DFT results

When a Mg(Si)-V(N) pair in beta-Si3N4 (3-fold Si-coordinated N site, mean distance 1.73 Å, total magnetic moment 1 μB for q = 0 and 0 μB for q = -1) is calculated with HSE (remark: one charge is never the lowest (negative U); such values missed their lab check), the effective phonon energy (charge 0, along the 0/-1 configuration coordinate) is 33 meV, the relaxation energy (charge -1, from the geometry of charge 0) is 1.59 eV, the Huang Rhys factor (charge -1, from the geometry of charge 0) is 34, the effective phonon energy (charge -1, along the 0/-1 configuration coordinate) is 43 meV and the emission width at 0 K (electron capture at charge 0) is 0.65 eV.

We ran r²SCAN on the Co(Hf) defect in monoclinic HfO2 [P21/c] (μ_tot(q = +1) = 2 μB, μ_tot(q = 0) = 3 μB, q = 0 in a metastable atomic configuration) (remark: the same atoms are lower as another defect; the spin is unsure; a lower electronic state was found; such values missed their lab check) and found that its effective phonon energy (charge +1, along the +1/0 configuration coordinate) is 30 meV, its relaxation energy (charge 0, from the geometry of charge +1) is 1.11 eV, its Huang Rhys factor (charge 0, from the geometry of charge +1) is 30 and its effective phonon energy (charge 0, along the +1/0 configuration coordinate) is 31 meV.